Calculations on the 9 O atoms (those within 4 Å of the defect) at interstitial H (charge -1; as H on metal; nearest metals In at 1.9 Å, In at 2.0 Å, Ga at 3.2 Å, Ga at 3.3 Å and Ga at 3.4 Å) in InGaZnO$_{4}$ (amorphous) with r²SCAN (remark: not checked against measurements; a learned potential made the glass; usually not the lowest form at this charge; includes a lasting rearrangement of the glass; without the cell's charged background, about 0.2 eV higher per unit of positive charge) yield a mean initial-state O 1s binding-energy shift (relative to the same atoms without the defect) of -0.11 eV.

Calculations on the 13 non-hydroxyl O atoms (those within 4 Å of the defect) at interstitial H (charge +1; as a hydroxyl; nearest metals Ga at 2.4 Å, Ga at 2.5 Å, Ga at 2.6 Å, Ga at 2.6 Å and In at 2.7 Å) in amorphous InGaZnO_x (In/Ga/Zn molar ratio 1/4/1) with r²SCAN (remark: not checked against measurements; a learned potential made the glass; without the cell's charged background, about 0.2 eV higher per unit of positive charge) yield a mean initial-state O 1s binding-energy shift (relative to the same atoms without the defect) of 0.16 eV.

With r²SCAN, we obtain for the 13 non-hydroxyl O atoms (those within 4 Å of the defect) at interstitial H (charge +1; as a hydroxyl; nearest metals Ga at 2.4 Å, Zn at 2.6 Å, In at 2.6 Å, Ga at 2.7 Å and Zn at 2.9 Å) in amorphous InGaZnO_x (In/Ga/Zn molar ratio 1/3/2) (remark: not checked against measurements; a learned potential made the glass; without the cell's charged background, about 0.2 eV higher per unit of positive charge) a mean initial-state O 1s binding-energy shift (relative to the same atoms without the defect) of 0.06 eV.

With r²SCAN, we obtain for the 11 O atoms (those within 4 Å of the defect) at interstitial H (charge -1; as H on metal; nearest metals Zn at 1.6 Å, Ga at 2.6 Å, Zn at 2.6 Å, Zn at 3.0 Å and Ga at 3.1 Å) in amorphous oxide of Ga and Zn in the atomic ratio 1:1 (remark: not checked against measurements; a learned potential made the glass; usually not the lowest form at this charge; without the cell's charged background, about 0.2 eV higher per unit of positive charge) a mean initial-state O 1s binding-energy shift (relative to the same atoms without the defect) of -0.10 eV.